Computed values

We ran r²SCAN+rVV10 on the band of the bend of OH bonded to Si (one mode per cell) at the reacting site before the step O-H* + SiMe3(NMe2) → O-SiMe3* + HNMe2 on alpha-quartz SiO2(10-10) carrying 7.6 vicinal silanols per square nanometre (supercell cross-section 1.3 nm²) (remark: such values missed their lab check in r2SCAN+rVV10) and found that its ω_harm is 986 cm-1 and its harmonic band position after H → D exchange is 770 cm-1.